DFT results

Task: estimate the HSE06 hybrid DFT result for an O vacancy with added 2 F near the interface of amorphous Al2O3 on bixbyite In2O3(001) (4.7 Å into the bixbyite In2O3 from interface 1) (remark: one site in one model).
Answer: total spin magnetization in charge state 0 0.00 Bohr magnetons

Task: estimate the RPBE result for V segregant at the coincidence interface between Cu(111) and β-Si3N4(0001) (0.50 nm² of interface per solute atom, surface cell ratio 9:1, relative rotation 0°, residual Si3N4 strain -0.3% / -0.3%) (remark: not checked against measurements; an idealized interface, with no sites tried inside the Si3N4).
Answer: minimum segregation energy over all sites, relative to a substitutional site in bulk Cu (negative if bound) -0.77 eV

Task: estimate the HSE06 on r2SCAN geometries result for Na_Ga at an (a+c)-type threading mixed dislocation in gallium(III) nitride in P6_3mc, #186 (b = 1/3⟨11-23⟩, line direction [0001], slip plane (1-100), lowest-energy core found, one defect every 10.4 Å along the line) (remark: not checked against measurements).
Answer: most stable charge state at the dislocation core with the Fermi level at mid-gap 0.00 e, most stable charge state in the bulk with the Fermi level at mid-gap -2 e, charge transition level ε(+1/0) at the dislocation core, relative to the bulk VBM 1.38 eV, charge transition level ε(0/-1) at the dislocation core, relative to the bulk VBM 1.93 eV, charge transition level ε(-1/-2) at the dislocation core, relative to the bulk VBM 1.94 eV and ε(+1/0) − E_VBM in the bulk 0.51 eV

Task: estimate the r2SCAN with a full core hole result for an O atom (neighbours Zn at 1.89 Å (which has 3 O), Zn at 2.05 Å (5 O), Zn at 2.06 Å (4 O), Zn at 2.15 Å (4 O); 2.86 Å from the defect) at an O vacancy (charge 0; the missing O was bonded to 4 Zn; nearest metals Zn at 1.7 Å, Zn at 1.8 Å, Zn at 2.0 Å, Zn at 2.1 Å and Zn at 2.8 Å) in amorphous In-Ga-Zn oxide (In:Ga:Zn = 1:1:4) (1 eV broadening, energy scale calibrated to ZnO's measured peak) (remark: such values missed their lab check; a learned potential made the glass).
Answer: photon energy at which the O K-edge absorption cross section first reaches 0.25 Mb 531.39 eV, O K-edge XAS centroid (528–548 eV) 538.42 eV, energy position of peak 1 of 4 in the O K-edge X-ray absorption near-edge structure 533.2 eV, O K-edge photoabsorption peak location (no. 2 of 4) 536.3 eV, energy of the 3rd of 4 peaks in the O K-edge XAS spectrum 538.4 eV and O K-edge XAS peak position (4th of 4 peaks) 544.8 eV